Computed values

We ran DFT-r2SCAN on tetragonal I4 In1 K1 in I-4 and found that its formation energy is -1.0 eV per atom.

When LuNi2H6 in P6/mmm is calculated with DFT-r2SCAN, the formation energy is -0.4 eV per atom.

We ran DFT-r2SCAN on MnPt2Cu in P4/mmm and found that its formation energy is -0.5 eV per atom.

We ran DFT-PBE on tetragonal B5 C1 Na1 in P4/nmm and found that its formation energy is -0.1 eV per atom.